Calculated properties

Task: estimate the HSE result for the (110) surface of Sr3Cu2O5 in Immm (ending in 2 O over Sr3Cu2O3, from the bulk band edges).
Answer: conduction band minimum below the vacuum level 3.12 eV

Task: estimate the r²SCAN result for monoclinic MgCaGe<sub>2</sub>O<sub>6</sub>(110) surface in C2/c (top layer O, then Mg, from the bulk band edges).
Answer: conduction band minimum below the vacuum level 3.59 eV

Q: What does r2SCAN+U give for orthorhombic magnesium chromite(001) surface in Cmcm (top layer MgO, then O, from the bulk band edges)?
A: The conduction band minimum below the vacuum level is 3.12 eV.

Q: What does r²SCAN give for tetragonal MgCu<sub>2</sub>O<sub>4</sub>(211) surface in I4<sub>1</sub>/a (top layer Cu, then O, from the bulk band edges)?
A: The conduction band minimum below the vacuum level is 5.86 eV.

Q: What does HSE give for orthorhombic ordered CaSe<sub>0.8</sub>S<sub>0.2</sub>(001) surface in Immm (top layer a half-occupied layer of CaS, then CaSe, from the bulk band edges)?
A: The conduction band minimum below the vacuum level is 1.95 eV.

Q: What does r²SCAN give for tetragonal PdSi<sub>3</sub>P<sub>4</sub>(110) surface in I-42m (top layer PdSiP<sub>2</sub>, then Si<sub>2</sub>P<sub>2</sub>, from the bulk band edges)?
A: The conduction band minimum below the vacuum level is 5.08 eV.

Q: What does r²SCAN give for tetragonal ScNiON(001) surface in P4/mmm (top layer NiO, then ScN, from the bulk band edges)?
A: The conduction band minimum below the vacuum level is 3.50 eV.

Q: What does r2SCAN+rVV10 give for perovskite UBaS<sub>3</sub>(100) surface (top layer 2 S, then Ba, from the bulk band edges)?
A: The conduction band minimum below the vacuum level is 4.74 eV.